Computed values

Crystal & Symmetry & Case & Functional & Remark & Result \\
\hline
α-UO3 & P-3m1 & (10-10) surface, 19.5 Å film & N12-SX & doubtful: the step to a band edge, which was taken from another method's bands, may not hold here & electron affinity 4.74 eV \\
Mg-Y-Sc compound Mg$_3$YSc$_3$ & - & (0001) surface slab, approximately 13 Å thick, indexed in the ordered unit cell, with Zn on the outermost Mg sites & GGA-PBEsol & - & work function 3.43 eV \\
lanthanum aluminum germanide (LaAlGe$_2$) & - & (001) surface slab, approximately 7 Å thick, indexed in the ordered unit cell, with Cu on the outermost Al sites & HSE12s+SOC & - & calculated band gap 0.00 eV \\
CdO & Fm-3m & (001) surface, 11.8 Å film & GGA-PBEsol & - & share of 589 nm light that the free film absorbs 6.400 %; share of 193 nm light that the free film absorbs 15.67 % \\
calcium ruthenium oxide (Ca$_3$RuO$_6$) & No. 148 & F$_\text{O}$ (site 2 of 2), 1 in every 24 substituted & r2SCAN+rVV10 & - & net spin moment of the cell 9 μB; largest spin moment on one atom 1.447 μB \\
NaAuC2 & P-6m2 & - & GGA-PBEsol & - & elastic constant C44 1.79 GPa; Poisson's ratio (Hill average) 0.305 \\
Zr-Rh-Cu-Al compound Zr$_3$RhCu$_2$Al$_3$ & No. 189 & - & r²SCAN & doubtful: the average over energy may be far from the value at the Fermi level itself, and can even change the other way & density of states within about 0.4 eV of the Fermi level 0.683 states/eV per atom \\
Ti-Nb compound Ti$_5$Nb & No. 38 & (110) facet, 7.8 Å thick film & HSE & - & calculated band gap 0.00 eV \\